Ne–Cd pair (neutral atoms, isolated), lowest electronic state found / scalar-relativistic r2SCAN / energy of the next electron configuration found above the lowest (1.1 Å apart): 0.08 eV
an isolated pair of neutral Co and Kr atoms, lowest electronic state found / scalar-relativistic r2SCAN / energy of the next electron configuration found above the lowest (0.4 Å apart): 0.24 eV / energy of the next electron configuration found above the lowest (0.5 Å apart): 0.57 eV / energy of the next electron configuration found above the lowest (1 Å apart): 0.40 eV / energy of the next electron configuration found above the lowest (1.2 Å apart): 0.46 eV / energy of the next electron configuration found above the lowest (1.3 Å apart): 0.02 eV / energy of the next electron configuration found above the lowest (1.4 Å apart): 0.33 eV
S–Ir pair (neutral atoms, isolated), lowest electronic state found / scalar-relativistic r2SCAN / energy of the next electron configuration found above the lowest (1.6 Å apart): 0.73 eV / energy of the next electron configuration found above the lowest (1.8 Å apart): 0.05 eV / energy of the next electron configuration found above the lowest (2 Å apart): 0.47 eV
an isolated pair of neutral Si and Bi atoms, lowest electronic state found / scalar-relativistic r2SCAN / energy of the next electron configuration found above the lowest (0.6 Å apart): 0.65 eV / energy of the next electron configuration found above the lowest (2 Å apart): 0.91 eV / energy of the next electron configuration found above the lowest (2.2 Å apart): 0.29 eV
Na–Ti pair (neutral atoms, isolated), lowest electronic state found / scalar-relativistic r2SCAN / energy of the next electron configuration found above the lowest (1.8 Å apart): 0.62 eV / energy of the next electron configuration found above the lowest (2 Å apart): 0.40 eV / energy of the next electron configuration found above the lowest (2.2 Å apart): 0.23 eV / energy of the next electron configuration found above the lowest (2.4 Å apart): 0.13 eV / energy of the next electron configuration found above the lowest (2.6 Å apart): 0.06 eV
Ne–Cs pair (neutral atoms, isolated), lowest electronic state found / scalar-relativistic r2SCAN / energy of the next electron configuration found above the lowest (0.9 Å apart): 0.75 eV / energy of the next electron configuration found above the lowest (1 Å apart): 0.78 eV / energy of the next electron configuration found above the lowest (1.1 Å apart): 0.81 eV / energy of the next electron configuration found above the lowest (1.2 Å apart): 0.87 eV / energy of the next electron configuration found above the lowest (1.3 Å apart): 0.93 eV / energy of the next electron configuration found above the lowest (1.4 Å apart): 0.98 eV
neutral Tc atom interacting with a second neutral Tc atom in vacuum, lowest electronic state found / scalar-relativistic r2SCAN / energy of the next electron configuration found above the lowest (0.9 Å apart): 0.53 eV / energy of the next electron configuration found above the lowest (1 Å apart): 0.23 eV / energy of the next electron configuration found above the lowest (1.1 Å apart): 0.06 eV / energy of the next electron configuration found above the lowest (1.2 Å apart): 0.01 eV / energy of the next electron configuration found above the lowest (1.3 Å apart): 0.08 eV / energy of the next electron configuration found above the lowest (1.4 Å apart): 0.36 eV
an isolated pair of neutral Fe and Rh atoms, lowest electronic state found / scalar-relativistic r2SCAN / energy of the next electron configuration found above the lowest (1.8 Å apart): 0.53 eV / energy of the next electron configuration found above the lowest (2 Å apart): 0.57 eV